{"compound": "Pd7Se2", "space_group": "P2_1/c", "method": "PBEsol+DMFT at 600 K with a fixed double counting, paramagnetic", "paramagnetic DMFT band gap [eV]": 0.0, "effective mass enhancement from dynamical mean-field theory": 1.08, "DMFT Sommerfeld coefficient per mole of formula units [mJ/(mol K²)]": 10.9, "max. local √⟨m_z²⟩ (DMFT) [μ_B]": 0.72, "maximum persistent local magnetic moment along one axis in the paramagnetic state (DMFT) [μ_B]": 0.03}
{"compound": "Ti2GeN", "space_group": "P63/mmc", "method": "r2SCAN", "net spin moment [μ_B/atom]": 0.00}
{"compound": "CoNiGeO4", "space_group": "Imma", "method": "r2SCAN+U", "cell volume per atom [Å³/atom]": 10.2}
{"compound": "LaWO5", "space_group": "P-1", "method": "r2SCAN+rVV10", "cell volume per atom [Å³/atom]": 12.6}
{"compound": "ReHfPb2O6", "space_group": "C2/m", "system": "(110)-oriented surface", "method": "r2SCAN", "γ_surf [J/m^2]": 1.09}
{"compound": "AuV2Ge", "space_group": "P1", "method": "r2SCAN", "largest local moment [μ_B]": 2.33, "magnetic polarization J [T]": 0.00, "magnitude of the spin polarization at the Fermi level [%]": 2}
{"compound": "Pb2S", "space_group": "P4/nmm", "method": "r2SCAN+rVV10", "formation enthalpy [eV/atom]": -0.24}
{"compound": "Rb3K(BF4)4", "space_group": "P-4m2", "method": "r2SCAN", "cell volume per atom [Å³/atom]": 14.5}
{"compound": "BaTi2Te4", "space_group": "C2/m", "method": "r2SCAN", "shear modulus [GPa]": 18, "Young's modulus [GPa]": 44}
{"compound": "PbTiO2", "space_group": "Cmcm", "method": "r2SCAN+U+rVV10", "net spin moment [μ_B/atom]": 0.00}
{"compound": "PdTaY2S6", "space_group": "Pnma", "method": "r2SCAN+rVV10", "net spin moment [μ_B/atom]": 0.00}
{"compound": "AsSeS", "space_group": "C2/m", "system": "(51-1)-oriented surface", "method": "r2SCAN+rVV10", "γ_surf [J/m^2]": 0.25}
{"compound": "Ba3Ca2O5", "space_group": "P3", "method": "r2SCAN", "cell volume per atom [Å³/atom]": 18.6}
{"compound": "Ag3LuBr6", "space_group": "P2/m", "method": "r2SCAN+rVV10", "cell volume per atom [Å³/atom]": 27.6}
{"compound": "TiAgLi4Si2O9", "space_group": "P4mm", "method": "HSE06", "calculated minimum direct band gap [eV]": 2.33, "mass density [g/cm3]": 3.42, "decomposition energy (negative if stable) [meV atom⁻¹]": 79}
{"compound": "NiCu2F8", "space_group": "P2/c", "method": "r2SCAN+U", "cell volume per atom [Å³/atom]": 10.7}
{"compound": "Bi3In4Sb", "space_group": "P4mm", "method": "G₀W₀@HSE06 with spin-orbit coupling", "G₀W₀ margin of the topological class [eV]": 0.29}
{"compound": "Cr2GeN", "space_group": "Cmcm", "system": "(112)-oriented surface", "method": "r2SCAN", "work function φ [eV]": 4.21}
{"compound": "Fe3VZrSc", "space_group": "P6_3mc", "method": "r2SCAN", "mass density [g/cm3]": 6.44, "decomposition energy (negative if stable) [meV atom⁻¹]": 25, "cohesive energy [eV/atom]": 4.87, "electronic density of states at the Fermi level N(E_F) [per eV per atom]": 0.58}
{"compound": "Co2Sr3O6", "space_group": "Cmce", "method": "r2SCAN+U", "bulk elastic modulus [GPa]": 110}
{"compound": "TaFe3O7", "space_group": "R-3m", "method": "r2SCAN+U+rVV10", "formation enthalpy [eV/atom]": -2.00}
{"compound": "CoMnO3", "space_group": "R-3", "method": "r2SCAN+U", "shear modulus [GPa]": 86, "Young's modulus [GPa]": 226}
{"compound": "NbMg2N3", "space_group": "R3c", "system": "(11-23)-oriented surface", "method": "r2SCAN", "γ_surf [J/m^2]": 1.53}
{"compound": "BiK3O4", "space_group": "P2/c", "system": "(011)-oriented surface", "method": "r2SCAN", "γ_surf [J/m^2]": 0.37}
{"compound": "HgNa2O2", "space_group": "I4/mmm", "method": "r2SCAN", "calculated bandgap energy [eV]": 2.09}
{"compound": "Ti3S", "space_group": "Cmcm", "method": "r2SCAN", "bulk elastic modulus [GPa]": 149}
{"compound": "MgCo3Zn2", "space_group": "P6/mmm", "method": "r2SCAN", "mass density [g/cm3]": 6.98, "decomposition energy (negative if stable) [meV atom⁻¹]": 197, "cohesive energy [eV/atom]": 3.02, "electronic density of states at the Fermi level N(E_F) [per eV per atom]": 0.55}
{"compound": "Ag3AlP2", "space_group": "P2", "method": "r2SCAN+rVV10", "mass density [g/cm3]": 6.12, "decomposition energy (negative if stable) [meV atom⁻¹]": 89, "cohesive energy [eV/atom]": 3.56, "electronic density of states at the Fermi level N(E_F) [per eV per atom]": 0.15}
{"compound": "Sr3AuPO2", "space_group": "Cmme", "method": "r2SCAN", "mass density [g/cm3]": 5.72, "decomposition energy (negative if stable) [meV atom⁻¹]": 223, "cohesive energy [eV/atom]": 4.48}
{"compound": "In2CuNiCo2Ti2", "space_group": "P4/nmm", "method": "PBEsol", "cell volume per atom [Å³/atom]": 13.9}
{"compound": "ScRhP", "space_group": "Pnma", "method": "r2SCAN", "cell volume per atom [Å³/atom]": 15.1}
{"compound": "YScFe2CoIr", "space_group": "Cm", "method": "r2SCAN", "anisotropy field μ0H_A (self-consistent r2SCAN) [T]": 9.9, "dimensionless magnetic hardness calculated self-consistently with r²SCAN": 2.62, "upper bound on (BH)_max from self-consistent r2SCAN [kJ/m³]": 103, "r2SCAN saturation magnetization μ_0M_s [T]": 0.72}